Calculated properties

| compound | system | theory | remark | result |
|---|---|---|---|---|
| low-density amorphous InGaZnO<sub>4</sub> (5.24 g/cm³) | O atom (bonded to 2 In and 2 Zn; 3.98 Å from the defect) at an O vacancy (charge 0; the missing O was bonded to 1 In, 2 Ga and 1 Zn; nearest metals Zn at 1.7 Å, Ga at 1.8 Å, Ga at 1.9 Å, In at 2.5 Å and Zn at 3.7 Å) | r2SCAN meta-GGA | not checked against measurements; a learned potential made the glass; with the core hole its sign may differ | initial-state O 1s binding-energy shift (relative to its element's mean in the defect-free film) -0.29 eV; initial-state O 1s binding-energy shift (relative to the same atom without the defect) 0.02 eV |
| gas-phase dissociative ionization e⁻ + ZnCl(OEt) → Zn(OEt)⁺ + Cl + 2 e⁻ | - | CCSD(T)//ωB97X-D3(BJ) | not checked against measurements | thermochemical threshold energy at 0 K 12.64 eV |
| an adlayer of dmpd on Ru(10-15) | 1.35 nm² cell, dmpd: 2,4-dimethylpentadienyl | r2SCAN+rVV10//rev-vdW-DF2 | not checked against measurements | mean formation energy per adsorbate (0.7 per nm², against CH4(g) and H2(g)) 3.47 eV; mean formation energy per adsorbate (1.5 per nm², against CH4(g) and H2(g)) 3.72 eV; mean formation energy per adsorbate (2.2 per nm², against CH4(g) and H2(g)) 4.70 eV; mean formation energy per adsorbate (3.0 per nm², against CH4(g) and H2(g)) 5.34 eV |
| a-SiO<sub>2</sub> slab with 4.1 surface OH per nm² | bis(ethylcyclopentadienyl)ruthenium adsorbed on a full inhibitor layer of butylphosphonic acid (bound by BuPO3H2 + OH* → PC4H10O3* + H2O; 3.4 per nm²), supercell area of 1.45 nm² | transition-state theory on ωB97M-V//r2SCAN+rVV10 | not checked against measurements; one patch of a glass that a learned potential made; the slab has a lower form; with estimated vibrations | Arrhenius activation energy of molecular desorption (250 °C) 0.75 eV; log10 of the rate constant of molecular desorption in s⁻¹ (150 °C) 9.3; log10 of the rate constant of molecular desorption in s⁻¹ (250 °C) 11.0; log10 of the rate constant of molecular desorption in s⁻¹ (350 °C) 12.1 |